First-principles data

Ru5Al6 in #12 / DFT-PBEsol (remark: doubtful: it relaxed to a cell whose proportions differ from the given one's by over 8%) / density of states within about 0.4 eV of the Fermi energy 0.733 states/eV per atom
Pd2Au6Al(110) in #12, d_slab = 11.6 Å / HSE12s / electron work function 4.76 eV
LaZnSi(11-20) in #187, d_slab = 10.4 Å / r2SCAN+SOC / electron work function 3.45 eV
EuCl2 in Pnma / DFT-HSE06 / calculated widest DOS gap near the Fermi level EF 3.269 eV / calculated energy separation between the highest filled and lowest empty states 3.269 eV / maximum local spin moment 6.936 μB
Fe2PtCoNi5 in #8 / DFT-PBEsol / average distance between Ni and its 12 nearest neighbours 2.504 angstrom / average distance between Co and its 12 nearest neighbours 2.491 angstrom
CaAgCu4 in #216 / DFT-HSE06 / density of states within about 0.4 eV of the Fermi energy 0.323 states/eV per atom
Fe4Pt2Pd3(001) in #12, d_slab = 15.3 Å / DFT-HSE06 / electron work function 4.06 eV
Rb2LiAlH6(110) in #225, d_slab = 8.4 Å / DFT-HSE06 / film thickness (nucleus to nucleus) 8.023 angstrom / minimum atomic pair distance r_min 1.666 angstrom